| Formula | Symmetry | System | Method | Bulk modulus [GPa] |
|---|---|---|---|---|
| B4N2PAs | Cm | - | PBEsol | 205 |
| ZrPtGe | Pnma | - | r²SCAN | 182 |
| Hf2S3Te | P3m1 | - | rVV10 | 36 |
| ZrCoNi | Cmcm, no. 63 | fixed TaCoNi cell | PBEsol | 262 |